crystal, symmetry, system, functional, remark, result
TaN, P-6m2, "(11-20) surface, 4.4 Å film", LDA (VWN), -, electronic density of states near the Fermi level (within about 0.2 eV) 0.981 states/eV per atom
EuGe2-type calcium disilicide, "P-3m1, #164", "(11-20) surface plane, 9.7 Å film", PBE, -, electronic density of states near the Fermi level (within about 0.2 eV) 0.263 states/eV per atom
LiHg3, -, "(0001) thin film, about 7 Å thick, with Cu for the outermost Hg", PBEsol, doubtful, electronic density of states near the Fermi level (within about 0.2 eV) 0.321 states/eV per atom
KTiS2, "R-3m, #166", -, PBEsol, -, electronic density of states near the Fermi level (within about 0.2 eV) 0.484 states/eV per atom; ⟨v_F⟩ 2.038 10⁵ m/s; spin polarization near E_F 50.02 %; largest local spin magnetic moment μ_spin 0.768 μ_B
body-centered tetragonal indium, -, "(001) surface plane, 6.7 Å film", PBEsol, doubtful, electronic density of states near the Fermi level (within about 0.2 eV) 0.423 states/eV per atom
Ti4SiPd, P-6m2, -, PW91, -, electronic density of states near the Fermi level (within about 0.2 eV) 0.935 states/eV per atom
TaNbN2, -, "(10-10) thin film, about 10 Å thick, with P for the outermost N", PW91, -, electronic density of states near the Fermi level (within about 0.2 eV) 0.467 states/eV per atom
YNi, -, "(001) film, about 11 Å thick, with Al for the outermost Ni", PBEsol, -, electronic density of states near the Fermi level (within about 0.2 eV) 0.999 states/eV per atom
TiO, P-6m2, "(11-20) surface, 4.2 Å film", LDA, -, electronic density of states near the Fermi level (within about 0.2 eV) 1.138 states/eV per atom
Tl, P63/mmc, -, PBEsol, -, electronic density of states near the Fermi level (within about 0.2 eV) 0.448 states/eV per atom; ⟨v_F⟩ 10.54 10⁵ m/s
CuScAsCl, R3m, -, r2SCAN, -, electronic density of states near the Fermi level (within about 0.2 eV) 0.848 states/eV per atom; ⟨v_F⟩ 2.649 10⁵ m/s
Ag2CuSn, "Pmn21, #31", "(100) surface plane, 6.9 Å film", PBE, -, electronic density of states near the Fermi level (within about 0.2 eV) 0.336 states/eV per atom